{"formula": "Zr₆MnAl₂", "sg": "P-62m, no. 189", "xc": "DFT (r2SCAN)", "computed band gap [eV]": 0.00}
{"formula": "Sc₂ZnB₆", "sg": "Pbam, no. 55", "xc": "DFT (r2SCAN)", "computed band gap [eV]": 0.00}
{"formula": "RbCaPuBr₆", "sg": "P-31c, no. 163", "xc": "hybrid DFT (HSE06)", "computed band gap [eV]": 3.50}
{"formula": "Pb₂IrO₆", "sg": "Pnnm, no. 58", "xc": "hybrid DFT (HSE06)", "computed band gap [eV]": 0.28}
{"formula": "Se₂Br₂", "sg": "Aea2, no. 41", "xc": "hybrid DFT (HSE06)", "computed band gap [eV]": 2.20}
{"formula": "Pd₂Se₃", "sg": "Pbcn, no. 60", "xc": "DFT (r2SCAN)", "computed band gap [eV]": 0.00}
{"formula": "LiCaPuCl₆", "sg": "P-31c, no. 163", "xc": "r2SCAN+rVV10", "computed band gap [eV]": 1.12}
{"formula": "LaNi2Cu2", "sg": "I4/mmm", "xc": "DFT (r2SCAN)", "computed band gap [eV]": 0.00}